With r2SCAN, we obtain for SrN2 (C2/c) an average nearest-neighbor distance at the 10-coordinate Sr site of 2.733 Å.